Crystal & Space group & Method & Average volume per atom [Å³ per atom] \\
\hline
tungsten tetrachloride & P-1, No. 2 & r2SCAN+U+rVV10 & 24.5 \\
K2V4O11 & C2, No. 5 & r²SCAN & 16.6 \\
Co8H & P-3m1, No. 164 & r²SCAN & 9.8 \\
Mg2MnN2 & C2/m, No. 12 & r²SCAN & 11.8 \\